Task: estimate the ωB97M-V//r2SCAN+rVV10 result for the reaction Mo(MeCp)(CO)2(NO) → Mo(MeCp)(CO)(NO)* + CO (Mo(MeCp)(CO)2(NO) = dicarbonyl(methylcyclopentadienyl)(nitrosyl)molybdenum) on hydroxylated monoclinic ZrO2(-111), with 4.5 bridging OH per nm² (1.33 nm² cell) (remark: not checked against measurements).
Answer: reaction energy (from the separated reactants to the adsorbed products) -0.86 eV, reaction energy (from the separated reactants to the separated products) -0.66 eV and desorption energy of the gaseous product 0.20 eV